[r2SCAN meta-GGA] In on Si's site with added H near the interface of pseudomorphic Si0.75Ge0.25 on Si(001), 3.4 Å into the Si0.75Ge0.25 from interface 1 (remark: one site in one model; shallow levels aren't counted): charge state stable throughout the band gap of Si0.75Ge0.25 = 0.00 e
[HSE06 ΔSCF on r2SCAN geometries] amorphous ternary oxide containing indium and gallium in a mole ratio of 1 to 2, In atom (with a share of the trapped electrons; neighbours O at 2.15, 2.21, 2.28 and 2.63 Å; nearest metal In at 2.77 Å; 3.51 Å from the defect) at interstitial H (charge -1; as a hydroxyl; nearest metals Ga at 2.4 Å, Ga at 2.4 Å, Ga at 2.5 Å, Ga at 2.7 Å and In at 2.9 Å) (remark: not checked against measurements; a learned potential made the glass; metals trap two of the electrons, and in HSE06 such forms are almost never as stable as charge +1; includes a lasting rearrangement of the glass; without the cell's charged background, about 0.2 eV higher per unit of positive charge): In 3d core-level binding energy shift relative to the In average in the defect-free film = -0.39 eV
[r2SCAN with HSE06 band edges] copper oxide (Cu2O) [Pn-3m, cubic], Sc atom occupying a Cu lattice site (remark: a further charge may be stable): maximum stable charge state, q_max = 2 e, minimum stable charge state = 0.00 e
[r2SCAN meta-GGA] Pt-Al compound Pt2Al3 [P-3m1, trigonal] (remark: not checked against measurements): bulk Sharvin conductance per unit area in the [1-100] direction at room temperature = 0.483 ×10¹⁵ S/m²
[r2SCAN meta-GGA] Nb [Im-3m], Cd migration by the vacancy mechanism, on Nb's site, paired with a vacancy of Nb (remark: not checked against measurements): migration barrier in all three dimensions = 0.67 eV, E_saddle,max (solute hops) − E_min (solute–vacancy pair) = 0.66 eV, solute–vacancy binding energy (positive = attractive) = 0.19 eV
[r2SCAN meta-GGA] missing O atom with 2 H atoms added, near the boundary of amorphous HfO2 on amorphous SiO2, 5.5 Å into the amorphous SiO2 from interface 1 (remark: one site in one model; a metastable level in HSE06; the passivant doesn't stay bonded at the defect; its depth differs with its charge; the same calculation in HSE06 missed its lab check): defect level (+4/+3) above E_V of a-HfO2 = 1.34 eV, defect level (+2/+1) above E_V of a-HfO2 = 4.15 eV
[RPBE//r2SCAN+rVV10] Si(100)-(2×1):F with one F on each dimer atom, etch step (*Si)SnF3 + F(g) → *Si• + SnF4(g) (F• breaking the last Sn-Si back bond, from the Sn side; once the site has reacted with 2 F2; Sn in place of the reacting Si atom), 1.18 nm² cell (remark: not checked against measurements): overall reaction energy, separated reactants to separated products = -3.35 eV
[RPBE//r2SCAN+rVV10] initially bare ZrN(100) after substitution of 1.2 N/nm² by O, removal of one surface atom as NO(g), 0.84 nm² cell (remark: not checked against measurements; an upper bound): E_rem, lowest value among the sites found, any ligands sourced from the surface = 8.76 eV
[harmonic transition-state theory on RPBE//rev-vdW-DF2] the reaction Mo(CO)2* → Mo(CO)* + CO* on Mo/Si-terminated tetragonal MoSi2(110): log10(k_f/s⁻¹) at 200 °C = 6.8, log10(k_f/s⁻¹) at 300 °C = 7.9, log10(k_f/s⁻¹) at 400 °C = 8.7, log10 k_b (s⁻¹ per site, unit coverages) at 300 °C = 11.3
[r2SCAN+rVV10] hydroxyl-covered (0001) facet of hexagonal-phase La2O3 (10.0 OH/nm²), band of the bend of OH bonded to three La (mixed with the Hf-O stretch of O bonded to Hf and three La; skeletal bend at La bonded to eight O; the 2nd highest in wavenumber of 3 such; one mode per cell) at the reacting site after the step O-HfCl3* + H2O → O-HfCl2(OH)* + HCl (earlier: HfCl4 binds at O-H and loses Cl as HCl), 1.2 nm² cell (remark: one of several forms of this termination; the product may have lower forms; less sure, as it couples to atoms that were held): contribution of the assigned motion to the band = 36 %
[optB88-vdW//rev-vdW-DF2] the reaction Nb(CH3)3Cl2* → Nb(CH3)3Cl* + Cl* on Si-terminated NbSi2(10-12) precovered with 3.3 N(CH3)2 per nm², 1.53 nm² cell (remark: the same calculation in rev-vdW-DF2 missed its lab check on clean surfaces' barriers; the layer rearranges into a higher form than its reference, and a lower one may exist; the surface itself rearranges; the search may have missed a lower arrangement of the layer): reaction barrier measured from the adsorbed reactant = 0.12 eV
[HSE06-D3(BJ)//r2SCAN+rVV10 with a ωB97M-V cluster correction] β-Si3N4(0001) surface with 6.0 NH2/nm² and 6.0 NH/nm², reaction Ta-N-H* + Ti(NMe2)4 → Ta-N-Ti(NMe2)3* + HNMe2 (next cycle's ligand exchange; following N-H* + TaCl5 → N-TaCl4* + HCl and then N-TaCl4* + NH3 → N-TaCl3(NH2)* + HCl and then N-TaCl3(NH2)* + NH3 → N-TaCl2(NH2)2* + HCl and then N-TaCl2(NH2)2* + NH3 → N-TaCl(NH2)3* + HCl and then N-TaCl(NH2)3* + NH3 → N-Ta(NH2)4* + HCl; the grafted Ta is bonded to one NH of the surface), 1.50 nm² cell (remark: not checked against measurements): ΔE_ads of the pre-reaction complex (negative when bound) = -0.84 eV
[rev-vdW-DF2] Co(iPr-dad)2 adsorbed on Co/Si-terminated CoSi2(110), iPr-dad: 1,4-diisopropyl-1,4-diazabutadiene: ΔZPVE on adsorption = 0.03 eV, net charge of the adsorbed species by Bader analysis = 0.15 e, Δφ on adsorption at 1.62 nm² per adsorbate = -1.33 eV, harmonic ν_max of the adsorbate = 3088 cm-1
[PBEsol ΔSCF on r2SCAN+rVV10 geometries] (100) surface of Si0.5Ge0.5 with each dimer capped by OH at silicon and H at germanium, the groups alternating sides along the row, Al atom (in C5H13AlO; bonded to 2 C and O, and to O of the surface) of reacted AlMe2(OiPr) (turned into C5H14AlO2 (with OH from the slab, on Si)), coverage 0.82 per nm² (remark: not checked against measurements; one random arrangement of the alloy; other products may be lower): shift in aluminum 2p3/2 binding energy from that of aluminum bonded to O and 2 C in dimethylaluminium isopropoxide vapour = -1.85 eV
[HSE06 hybrid DFT] 4H-SiC [P63mc], P on C's site next to Sc on Si's site, 4H polytype, charge +1, spin 1/2, on the quasi-cubic site of C and the quasi-cubic site of Si, about Cs symmetry, nucleus: Si with 4 C at 1.84 to 1.94 Å, 1.91 Å from the atom with the most spin (remark: the isotropic part lacks core polarization): smallest-magnitude principal value of the ²⁹Si hyperfine tensor = 20.1 MHz, ²⁹Si principal hyperfine coupling constant (intermediate in magnitude) = 21.1 MHz, silicon-29 hyperfine interaction along the principal axis of strongest coupling = 22.6 MHz
[HSE06 on r2SCAN geometries] amorphous In-Ga-Zn-O (In:Ga:Zn = 1:1:2), O atom (bonded to 1 Ga and 3 Zn at 1.94 to 2.13 Å), defect-free, quenched sample 8 (remark: such values missed their lab check; a learned potential made the glass): nuclear quadrupole coupling constant C_Q of ¹⁷O = -3.02 MHz
[r2SCAN+rVV10] threefold-coordinated Si atom with one dangling bond and three Si neighbours, near the interface between SiO2 and Si(001) (model no. 3), 0.8 Å into the Si from interface 2, total charge 0, reaction: Si• + H2O → Si-OH + H (remark: one path at one site in one model; the bonds that change differ from those named; the released atom ends up bonded, not free; an end point may not be fully relaxed; the path dips below its end; the products have a lower arrangement; not checked against measurements): energy of the transition state relative to the final state = 0.80 eV
[RPBE//rev-vdW-DF2] Rh(MeCp)(chd) adsorbed on Rh(100), chd: 1,3-cyclohexadiene (remark: the same calculation in rev-vdW-DF2 missed its lab check; an adsorbed state has a lower form, perhaps behind a barrier): surface binding energy of the adsorbate, E_b (negative if bound) = 0.17 eV, ΔE_f (vs. Rh(s), CH4(g), H2(g)) = 14.76 eV
[r2SCAN with HSE06 band edges + a polaron self-interaction correction] Al7BN8 [Cm, monoclinic], Gd atom occupying a B lattice site, an ordered alloy (remark: the carriers may be the host's own): zero-phonon line energy E_ZPL for capture of an electron by the defect with charge +1 = 4.90 eV, Franck–Condon shift for electron capture at charge +1 = 0.63 eV, average phonon energy ⟨ħω⟩ for electron trapping at a defect of charge +1 = 81 meV, HR factor S, lower limit (e⁻ capture, charge state +1) = 7.7, classical energy barrier to non-radiative electron capture by the defect in charge state +1 = 7.23 eV, luminescence band width at room temperature for capture of an electron by the defect with charge +1 = 0.56 eV
[CCSD(T)//ωB97X-D3(BJ)] the gas-phase ligand exchange NbHCl4 + SiH4 → NbH2Cl3 + SiH3Cl (remark: not checked against measurements; its basis overbinds saddles with such heavy atoms, so the barrier is probably too low): ΔH‡(298 K) relative to separated reactants on the singlet surface = 81.2 kJ/mol
[TASK] hydrogen interstitial (H_i) in the vicinity of the bixbyite In2O3(001)–amorphous Al2O3 interface, 0.4 Å into the amorphous Al2O3 from interface 2, bonded to 1 O at charge +1, bonded to 1 In at charge -1 (remark: one site in one model; shallow levels aren't counted): thermodynamically stable charge state for all Fermi levels in the gap of bixbyite In2O3 = 1 e
[transition-state theory on HSE06-D3(BJ)//r2SCAN+rVV10] InP(001)-2×2:H, reaction SiH4(g) + H* → SiH3* + H2(g) (exchange with a surface group; the molecule's H atom bonds to the surface group's H atom, and the rest of the molecule stays on the surface) at a surface P atom, one H on each dimer, 1.39 nm² cell (remark: not checked against measurements): log10(rate/s⁻¹) per free site from the gas at 1 Torr, 400 °C = -3.4, log10(rate/s⁻¹) per free site from the gas at 1 Torr, 550 °C = -2.0, log10(rate/s⁻¹) per free site from the gas at 1 Torr, 700 °C = -1.0, log₁₀ of the first-order rate constant for reaction from the adsorbed state, in s⁻¹, at 400 °C = 2.7, log₁₀ of the first-order rate constant for reaction from the adsorbed state, in s⁻¹, at 550 °C = 4.5, log₁₀ of the first-order rate constant for reaction from the adsorbed state, in s⁻¹, at 700 °C = 5.7
[HSE06 hybrid DFT] magnesium zinc selenide (MgZnSe2) [P-4m2, tetragonal], Si in an interstitial position, an ordered alloy (remark: a lower state may be missing; the guest may have taken a host atom's site; the host's gap may be too narrow; this method missed its lab check): (2+/4+) defect level above the top of the valence band = 0.80 eV, (2+/4+) defect level below the bottom of the conduction band = 2.14 eV
[DFT (PBEsol)] Nd-doped rutile TiO2 with 1 Nd replacing Ti and 1 interstitial H per 16 formula units, lowest arrangement found, stress-free, space group P1, the ideal rutile cell's axes a ≤ b (remark: not checked against measurements; the rutile cell is partly reconstructed; the rutile cell can't hold a distortion that may lower it; undoped rutile TiO2 comes out much too soft; includes local shifts around the defects): mean Ti polar displacement along the a axis = 0.009 angstrom, b component of the average Ti polar displacement = 0.032 angstrom, mean polar off-centring of titanium along the c axis = 0.046 angstrom